First-principles data

r²SCAN predicts that ZrGd$_2$O$_5$ (No. 14) (remark: the magnetic order is undecided) has a largest atomic moment of 6.84 μB, a magnetisation of 0.00 T and a lead of parallel spins over the best other order of -2 meV per magnetic atom.